First-principles data

InGaZnO4 (IGZO) (P2/m, #10), (Li_Zn–V_Zn) defect complex, an ordered alloy / r2SCAN meta-GGA / metastable (1-/2-) double acceptor level above the valence band: 0.47 eV